At the revTPSS level, N3Ti2Y in I4/mmm, No. 139 (pressurized to 3 GPa) shows a calculated band gap of 0.00 eV.
At the hybrid DFT (HSE06) level, AlGaN3Sc in P3m1, No. 156 (-1.5% (0001) biaxial strain) shows a calculated band gap of 2.49 eV.
At the SCAN level, HfInN2 in P4/mmm, No. 123 shows a calculated band gap of 0.00 eV.
According to DFT (PBEsol), Cd2CsNa2O4Rb in Cm, No. 8 has a calculated band gap of 1.04 eV.
According to hybrid DFT (HSE06), AgCo4Ta in F-43m, No. 216 has a calculated band gap of 0.00 eV.
According to hybrid DFT (HSE06), rock salt strontia (uniaxial strain ε = +2.25% along [001]) has a calculated band gap of 4.71 eV. Measurements on unstrained SrO (Fm-3m) find a band gap of 5.8 eV.
At the TPSS level, AgCuHf in P4/nmm, No. 129 shows a calculated band gap of 0.00 eV.
At the hybrid DFT (HSE06) level, Cl6Cs2InLi in P-3m1, No. 164 (uniaxial strain ε = +0.75% along [1-100]) shows a calculated band gap of 5.10 eV.
According to r2SCAN+D3(BJ)-ATM, CsK4CuO2Se in P4/mmm (+1.5% uniaxial strain along [001], other dimensions held) has a calculated band gap of 1.43 eV.
At the DFT (PBEsol) level, AlCu3S4 in I-42m, No. 121 (uniaxial strain ε = +0.75% along [001]) shows a calculated band gap of 0.00 eV.
According to HSEsol, Pd7Sb in Fm-3m has a calculated band gap of 0.00 eV.
At the M08-HX level, InGa2AlAs4 in R3m shows a calculated band gap of 3.55 eV.
At the DFT (PBEsol) level, CuNNi in P4/nmm, No. 129 (pressurized to 12 GPa) shows a calculated band gap of 0.00 eV.
According to hybrid DFT (HSE06), BaMg3Se4 in P63/mmc, No. 194 has a calculated band gap of 2.46 eV.
At the hybrid DFT (HSE06) level, GaInS4Zn in I-4, No. 82 shows a calculated band gap of 2.86 eV.
At the hybrid DFT (HSE06) level, As4GaIn4Sb in I-4m2, No. 119 (+1.5% (001) biaxial strain) shows a calculated band gap of 0.19 eV.
According to SCAN, BeMg3S2Te2 in R3m, No. 160 has a calculated band gap of 2.07 eV.
According to DFT-LDA, AgNaPo in P4/nmm, No. 129 has a calculated band gap of 0.00 eV.
According to DFT (r2SCAN), CdTi3Zn2 in Cmmm, No. 65 has a calculated band gap of 0.00 eV.
According to AM05, Ag2CdHfSe2Te2 in Fmm2 has a calculated band gap of 0.61 eV.
According to hybrid DFT (HSE06), CdHgMn2Te4 in P3m1, No. 156 (in the unit cell of CdHgZn2Te4) has a calculated band gap of 1.15 eV.
According to DD-r2SCANH, Cl4LiMgRb in I4mm, No. 107 has a calculated band gap of 7.61 eV.
At the r2SCAN+rVV10 level, GePRh2Sr in I4mm, No. 107 shows a calculated band gap of 0.00 eV.
According to hybrid DFT (HSE06), O4ScY in Cm, No. 8 (+2% (010) biaxial strain) has a calculated band gap of 5.37 eV.